## single gold adatom at an A-type step, with its square microfacet, on Pt(111)
transition-state theory on r2SCAN+rVV10 with PBEsol's prefactor results
remark: this method missed its lab check on barriers; the slab's magnetism may be an artefact
rate constant k(25 °C) per path for terrace hops: 1.1e+09 s⁻¹
rate constant k(100 °C) per path for terrace hops: 4.5e+09 s⁻¹
rate constant k(250 °C) per path for terrace hops: 2.3e+10 s⁻¹
rate constant k(400 °C) per path for terrace hops: 5.7e+10 s⁻¹